DFT results

Calculations on Ga2B2P3Sb [R3m] with DFT (PBEsol) yield an energy of formation of -0.08 eV per atom.
Calculations on tetragonal CrAu$_2$Ni intermetallic [I-4m2, #119] (-1.2% uniaxial strain parallel to [110]) with DFT (PBEsol) yield a lattice constant a of 3.803 Å, a lattice constant c of 7.949 Å, a density of 14.58 g/cm³, a mean distance to the nearest neighbour of 2.672 Å, a shortest distance from Au to its first shell of neighbours of 2.672 Å and a longest distance from Au to its first shell of neighbours of 2.750 Å.
With DFT-LDA, we obtain for rhombohedral La$_3$Pt$_7$Pd$_2$ intermetallic [R-3m, #166] a density of states within about 0.4 eV of the Fermi level of 0.651 states/eV per atom.
Calculations on monoclinic CuOF [C2/m, #12] with rVV10 yield a volume of 12.4 Å³ per atom.
Calculations on hexagonal LaGa$_2$ intermetallic [P6/mmm, #191] (+2% uniaxial strain parallel to [1-100]) with PET-OMat-S (machine-learned potential) (remark: without LO-TO splitting) yield a top optical phonon of 228 cm⁻¹.
Calculations on monoclinic cadmium aluminum gallium selenide Cd$_2$Al$_3$GaSe$_8$ [C2, #5] with DFT (r2SCAN) yield a hole mass (harmonic mean over directions) of 0.486 m_e.
Calculations on wurtzite AlAs [P6$_3$mc, #186] (-1% uniaxial strain parallel to [0001]) with DFT (PBEsol) yield a mean transverse strain of 0.208 %.
Calculations on tetragonal NbIrGa$_5$ intermetallic [P4/mmm, #123] (15 GPa) with HSE12s yield a theoretical band gap of 0.00 eV.